With harmonic transition-state theory on rev-vdW-DF2, we obtain for the reaction cyclo[CCHCCHCH]* → CHCCHCHC* on N-terminated ε-TaN(10-11) (remark: this method missed its lab check on barriers) a log10 of the forward rate constant in s⁻¹ (200 °C) of 1.7, a log10 of the forward rate constant in s⁻¹ (300 °C) of 3.8, a log10 of the forward rate constant in s⁻¹ (400 °C) of 5.3 and a log10 of the backward rate constant in s⁻¹ (300 °C) of 0.8. Calculations on the gas-phase ligand exchange HfCl4 + SiH2I2 → HfCl3I + SiH2ClI with r2SCAN-D4//ωB97X-D3(BJ) (remark: not checked against measurements) yield an activation enthalpy at 298 K (from separated reactants, singlet path) of 78.7 kJ/mol. With r2SCAN on r2SCAN+rVV10 geometries, we obtain for one Ne atom in borophosphosilicate glass with three B and two P to 14 Si (modelled as Si28B6P4O75) (remark: not checked against measurements; the glass is a bond-switching model; in some cells the top is approximate, as no saddle converged) a barrier to permeation (highest point of the easiest path through the glass, relative to the free gas, median over 5 cells) of 0.33 eV and a barrier to diffusion (highest point of the easiest path through the glass, relative to the lowest site, median over 5 cells) of 0.39 eV. With HSE06, we obtain for a Cr dopant on a Si site (CrSi) in low quartz (SiO2) (charge -2, spin 2, about C2 symmetry, nucleus: Si with 4 O at 1.56 to 1.65 Å, 3.11 Å from the atom with the most spin, mean of 2 alike) a net spin on the atom (in its Voronoi cell) of 0.005 electrons, a net p spin on the atom (in its PAW sphere) of 0.001 electrons and a net d spin on the atom (in its PAW sphere) of 0.002 electrons. Calculations on the reaction HfCp(NMe2)3 → Hf(C5H5)(NMe2)2* + NMe2* (dissociative adsorption) on uncovered TiN(100) surface (slab model with a 1.16 nm² lateral cell) with transition-state theory on r2SCAN+rVV10 (remark: this method missed its lab check on barriers; crowded by its periodic images; its electronic state is in doubt) yield a log10 of the rate constant of crossing the barrier in s⁻¹ (from the adsorbed state, 100 °C) of 1.8, a log10 of the rate constant of crossing the barrier in s⁻¹ (from the adsorbed state, 200 °C) of 4.2, a log10 of the rate constant of crossing the barrier in s⁻¹ (from the adsorbed state, 300 °C) of 5.8 and a log10 of the rate constant of crossing the barrier in s⁻¹ (from the adsorbed state, 400 °C) of 6.9. Calculations on an O atom (bonded to 2 In and 1 Zn; 3.67 Å from the defect) at an O vacancy holding one H (charge -1; as H on metal; the missing O was bonded to 1 In, 1 Ga and 1 Zn; nearest metals Ga at 1.4 Å, In at 1.7 Å, Zn at 2.2 Å, Zn at 3.3 Å and In at 3.5 Å) in a-InGaZnO4 with r²SCAN (remark: not checked against measurements; a learned potential made the glass; metals trap two of the electrons, and in HSE06 such forms are almost never as stable as charge +1; without the cell's charged background, about 0.2 eV higher per unit of positive charge; with the core hole its sign may differ) yield an initial-state O 1s binding-energy shift (relative to its element's mean in the defect-free film) of -0.45 eV and an initial-state O 1s binding-energy shift (relative to the same atom without the defect) of 0.08 eV. Calculations on O_i in an m-HfO2(010) stack with W(110) electrodes on both sides (defect in the m-HfO2 layer, 10.2 Å away from the electrode's terminating plane at interface 2, at a density of 9.4 × 10¹³ cm⁻²) with r²SCAN (remark: one site in one model) yield a charge state at the electrode's Fermi level of -2 e, a number of Bader electrons that the electrode gains from the defect of -0.52, a Bader charge of the O atom of -1.31 e and a length of the O atom's shortest bond, to Hf of 2.04 Å. Calculations on an O atom (bonded to 3 In and 1 Zn; 3.50 Å from the defect) at an O vacancy (charge 0; the missing O was bonded to 1 In and 2 Ga; nearest metals Ga at 1.4 Å, In at 1.9 Å, Ga at 2.0 Å, In at 3.5 Å and In at 3.6 Å) in amorphous oxide with a metal composition of In:Ga:Zn = 4:1:1 with r²SCAN (remark: such values missed their lab check; a learned potential made the glass) yield a quadrupole coupling C_Q of ¹⁷O of 2.87 MHz and a field-gradient asymmetry η of 0.55. With RPBE//rev-vdW-DF2, we obtain for (CH3)3CN adsorbed on Al-terminated Al3Ta(110) (remark: the same calculation in rev-vdW-DF2 missed its lab check) a formation energy (against CH4(g), NH3(g) and H2(g)) of 3.34 eV. With harmonic transition-state theory on r2SCAN+rVV10//rev-vdW-DF2, we obtain for the reaction H2* → 2 H* on Al/Ni-terminated NiAl(110) precovered with 8.5 Cl per nm² (slab area 0.94 × 10⁻¹⁴ cm² per cell) (remark: the same calculation in rev-vdW-DF2 missed its lab check on clean surfaces' barriers) a log10 of the forward rate constant in s⁻¹ (200 °C) of 3.5, a log10 of the forward rate constant in s⁻¹ (300 °C) of 4.5, a log10 of the forward rate constant in s⁻¹ (400 °C) of 5.2, a log10 of the backward rate constant in s⁻¹ (300 °C, per site at unit coverages) of 12.2 and a log10 of the reaction probability per collision from the gas (300 °C, if the layer doesn't block it) of -7.1. With HSE06, we obtain for O vacancy near the amorphous SiO2/amorphous InGaZnO4 interface (4.3 Å from interface 2 in a-SiO2, coordinated by 2 Si) (remark: one site in one model; a metastable level; not converged with the cell's size; this method missed its lab check; includes rebonding) a mass-weighted displacement ΔQ between the charge states (+1/0) of 19.3 amu^½ Å. With ωB97M(2)//PBE0-D3(BJ), we obtain for the gas-phase reaction Si(OMe)3(OtBu) → Si(OH)(OMe)3 + Me2C=CH2 (remark: not checked against measurements) an activation enthalpy at 298 K (one step) of 230.3 kJ/mol. With r2SCAN with HSE06 band edges, we obtain for a Na interstitial (Na_i) in corundum-type Ga2O3 (growth conditions chosen to minimise the dopant's formation energy, Na chemical potential -1.4 eV referenced to the element) (remark: a lower state may be missing; not checked against measurements) a formation energy with Fermi level at valence band top (charge +1) of -0.47 eV and a formation energy with Fermi level in mid gap of 1.85 eV. With r²SCAN, we obtain for a Zn atom (bonded to 4 O; 3.06 Å from the defect) at an O vacancy holding two H (charge +2; as one H on metal and a hydroxyl; the missing O was bonded to 4 In; nearest metals In at 1.9 Å, In at 2.2 Å, In at 2.3 Å, In at 2.3 Å and Zn at 3.5 Å) in non-crystalline In-Zn oxide of metal composition In:Zn = 1:1 (remark: not checked against measurements; a learned potential made the glass; without the cell's charged background, about 0.2 eV higher per unit of positive charge; with the core hole its sign may differ) an initial-state Zn 1s binding-energy shift (relative to its element's mean in the defect-free film) of 0.27 eV and an initial-state Zn 1s binding-energy shift (relative to the same atom without the defect) of 0.00 eV. With optB88-vdW//rev-vdW-DF2, we obtain for atomic H adsorbate on the RuAl(100) surface with Al termination (remark: the same calculation in rev-vdW-DF2 missed its lab check) a formation energy (against H2(g)) of -0.25 eV. With transition-state theory on HSE06-D3(BJ)//r2SCAN+rVV10, we obtain for the reaction O-H* + RuO4 → O-RuO3(OH)* on amorphous Ta2O5 with 4.7 OH per nm² (1.27 nm² cell, gas at 10 Pa) (remark: r2SCAN+rVV10 missed its lab check on sticking probabilities; a lower path may exist; one patch of a glass that a learned potential made; the slab has a lower form) a Arrhenius activation energy of the reaction from the adsorbed state (250 °C) of 1.81 eV, a log10 of the rate constant of the reaction from the adsorbed state in s⁻¹ (250 °C) of -6.4, a log10 of the reverse rate constant in s⁻¹ (250 °C) of 9.5 and a log10 of the forward rate per site in s⁻¹, ignoring the reverse reaction (250 °C) of -10.8. With transition-state theory on optB88-vdW//r2SCAN+rVV10, we obtain for the reaction O-H* + MoO2Br2 → O-MoO2Br* + HBr on hydroxylated monoclinic ZrO2 (-111) surface with a bridging OH density of 4.5 nm⁻² (in-plane cell area 1.33 nm², pressure of the gas 10 Pa) (remark: r2SCAN+rVV10 missed its lab check on sticking probabilities; includes a rearrangement of the surface; the adsorbed molecule has a nearly broken bond; with estimated vibrations) a Arrhenius activation energy of the reaction from the adsorbed state (250 °C) of 0.44 eV and a log10 of the rate constant of the reaction from the adsorbed state in s⁻¹ (250 °C) of 7.5. With LDA, we obtain for R-type 2L-WSe2 in a sliding-induced stacking transition from AbA BcB to AbA CaC (biaxial strain ε = +2%, site order: bottom to top, uppercase = anion) (remark: not checked against measurements) a 2D elastic constant C11 of one layer of 114.5 N/m and a 2D elastic constant C12 of one layer of 20.9 N/m. Calculations on the dissociation of aqueous [InF3(H2O)3] into H⁺ and [InF3(OH)(H2O)2]⁻ with r2SCAN-D4/SMD//B3LYP-D4 with 12 explicit outer waters (remark: the same calculation in ωB97M-V/SMD missed its lab check; the method's mean absolute error on like measurements is 2.6 log units) yield a pKa at 25 °C of 8.2. With HSE06 on r2SCAN geometries, we obtain for an In atom (bonded to 6 O; 3.04 Å from the defect) at interstitial H (charge -1; as H on metal; nearest metals Zn at 1.6 Å, Ga at 2.2 Å, Zn at 2.7 Å, Ga at 2.9 Å and In at 3.0 Å) in amorphous In-Ga-Zn oxide (In:Ga:Zn = 1:3:2) (remark: such values missed their lab check, which had only other elements; a learned potential made the glass; usually not the lowest form at this charge) a quadrupole coupling C_Q of ¹¹⁵In of 197 MHz. Calculations on an In dopant on a Mg site (InMg) in rock salt MgO (defects of charge +1 at 1 × 10²⁰ cm⁻³, no scattering by free electrons or holes) with HSE06 (partly with r2SCAN force constants) + T-matrix and Boltzmann transport (remark: the same calculation in r2SCAN missed its lab check on dopants that give free carriers) yield a lattice thermal conductivity at 300 K (with only the defect's mass change) of 44.5 W/(m K). With RPBE, we obtain for InRuSc2 (P4/mmm, tetragonal) (remark: not checked against measurements) a squared Drude plasma energy (along a) of 12.8 eV² and a squared Drude plasma energy (along c) of 25.4 eV². Calculations on a P dopant on a Ni site (PNi) in MnP-type NiSi with r²SCAN (remark: not checked against measurements) yield a relaxation volume of 8.6 Å³, a slope of the formation energy with tensile biaxial strain in the (001) plane of 1 meV/% and a slope of the formation energy with tensile strain under uniaxial stress along [100] of 82 meV/%. With harmonic transition-state theory on rev-vdW-DF2, we obtain for the reaction step from Al(CH3)3F* and MoF5* to Al(CH3)2F* and Mo(CH3)F5* on the Mo(321) facet (remark: this method missed its lab check on barriers; a bond is so stretched that an adsorbate may be little more than its pieces; the barrier may be far too high, as the path may not begin at the reactant's lowest pose; only an estimate, as no saddle converged) a log10 of the forward rate constant in s⁻¹ (200 °C, per site at unit coverages) of 0.6, a log10 of the forward rate constant in s⁻¹ (300 °C, per site at unit coverages) of 2.7 and a log10 of the forward rate constant in s⁻¹ (400 °C, per site at unit coverages) of 4.2. With r2SCAN+rVV10, we obtain for the reaction SiH4(g) → SiH3* + H* (dissociative adsorption; SiH3 goes to the P atom and H to the In atom) at two bonded surface atoms (bare In and bare P) on bare InP(110) (simulation box cross-sectional area: 1.47 nm2) (remark: charges from the smooth valence density) a total Bader charge of the atoms that came from the gas (at the transition state) of -0.03 e and a total Bader charge of the atoms that came from the gas (with the products adsorbed) of 0.21 e. With PBEsol on r2SCAN geometries, we obtain for [100](010) slip in ZrSi2 (Cmcm, orthorhombic) (glide-plane interlayer distance 1.54 Å, c the shortest and b the longest cell axis) (remark: not checked against measurements) a unstable stacking fault energy (relaxed only along the normal) of 2329 mJ/m². Calculations on the reaction N-H* + HfCl4 → N-HfCl3* + HCl (first ligand exchange) on aminated monoclinic HfO2(001), with 3.8 bridging NH2 and 3.8 bridging OH per nm² (slab model with a 1.06 nm² lateral cell) with transition-state theory on rev-vdW-DF2//r2SCAN+rVV10 (remark: r2SCAN+rVV10 missed its lab check on barriers; other bonds change too; the products lie above the transition state) yield a log10 of the rate constant of crossing the barrier in s⁻¹ (from the adsorbed state, 100 °C) of -9.7, a log10 of the rate constant of crossing the barrier in s⁻¹ (from the adsorbed state, 200 °C) of -4.9, a log10 of the rate constant of crossing the barrier in s⁻¹ (from the adsorbed state, 300 °C) of -1.8 and a log10 of the rate constant of crossing the barrier in s⁻¹ (from the adsorbed state, 400 °C) of 0.4. Calculations on the metal atom (of those within 4 Å) whose 1s level changes most at an O vacancy (charge +2) in non-crystalline In-Zn oxide of metal composition In:Zn = 5:1 with LAK on r2SCAN geometries (remark: such values missed their lab check, which had only other elements; a learned potential made the glass; some sites aren't minima in HSE06; some sites include a lasting rearrangement of the glass) yield a size of the quadrupole coupling C_Q of ¹¹⁵In (mean over 7 sites where that is In) of 264 MHz, a size of the quadrupole coupling C_Q of ¹¹⁵In (lowest of 7 sites where that is In) of 142 MHz, a size of the quadrupole coupling C_Q of ¹¹⁵In (highest of 7 sites where that is In) of 488 MHz and a scatter (1σ) of the size of the quadrupole coupling C_Q of ¹¹⁵In (over 7 sites where that is In) of 109 MHz. With ωB97X-D3(BJ), we obtain for the Co(CO)3···CH3CH2I precursor complex on the gas-phase oxidative-addition pathway to Co(C2H5)I(CO)3 (doublet spin state) an entropy at 298 K and 1 bar relative to the separated reactants of -150.8 J/(mol K), a total Hirshfeld charge on the first reactant's atoms of -0.23 e and a net spin population on the first reactant's atoms of 0.97. With r2SCAN ΔSCF on r2SCAN+rVV10 geometries, we obtain for a surface Ir atom (bonded to 9 Ir, and to Hf of the adsorbate; level with the adsorbate-free surface's top heavy atom) beside intact adsorbed HfI4 on clean Ir(111) surface (θ = 0.98 nm⁻²) (remark: its lab check passed, but had no case like this; partly dissociated, with a bond stretched by over 18%; at best metastable, as a reacted form is lower) a core-level Ir 4f7/2 binding energy (from the Fermi level, calibrated to one measured line) of 60.51 eV, a core-level Ir 4f7/2 binding-energy shift (relative to the substrate's own line) of -0.29 eV, an initial-state part of the Ir 4f7/2 shift (relative to the substrate's own line) of -0.50 eV and a final-state (screening) part of the Ir 4f7/2 shift (relative to the substrate's own line) of 0.21 eV. Calculations on HF-promoted aqueous Si–F hydrolysis in SiH(SiH3)2–F (a model cluster for Si after halogen etching) (3 additional explicit water molecules, 1 M etchant, direct pathway without adduct formation) with ωB97M-V/SMD//B3LYP-D4 (remark: this method missed its lab check) yield a Gibbs energy barrier at 25 °C (largest rise from the reactants or any minimum reached first) of 67.2 kJ/mol, a log10 of the Eyring rate per bond in s⁻¹ (25 °C, 1 mol/L of etchant) of 1.0 and a log10 of the second-order Eyring rate constant per bond in L mol⁻¹ s⁻¹ (25 °C, dilute limit) of 1.0. Calculations on the initial uptake of tetrakis(dimethylamido)hafnium after the inhibitor (dimethylamino)trimethylsilane (100 Pa; a layer with a one-molecule gap in each cell wherever it stays) on bare W(110) versus amorphous InGaZnO4 with 6.9 OH per nm² (precursor at 10 Pa) with transition-state theory on r2SCAN+rVV10 (no better than guessing on published processes) (remark: this method missed its lab check on sticking probabilities; first steps on ideal surfaces, not a film's selectivity; one patch of a glass that a learned potential made; the slab has a lower form; this approach missed its lab check on selectivity; uptake on InGaZnO4 may be too low; uptake on W(110) may be too high) yield a log10 of the uptake rate on W(110) over that on InGaZnO4 (150 °C) of 13.4, a log10 of the uptake rate on W(110) over that on InGaZnO4 (250 °C) of 12.9 and a log10 of the uptake rate on W(110) over that on InGaZnO4 (350 °C) of 12.5.